DFT-HSE06 run on chalcopyrite CuInSe2 in I-42d finished: net spin moment = 0.00 μ_B/atom